Q: What does r2SCAN+rVV10 give for monoclinic GdBi17Sb6Se36 (No. 6)?
A: The crystal density is 6.94 g/cc, the E_hull (compound itself excluded from the hull) is 30 meV/atom and the energy of cohesion is 3.14 eV/atom.

Q: What does r2SCAN give for cubic CsPaO3 (No. 227)?
A: The crystal density is 6.82 g/cc, the E_hull (compound itself excluded from the hull) is -138 meV/atom and the energy of cohesion is 6.42 eV/atom.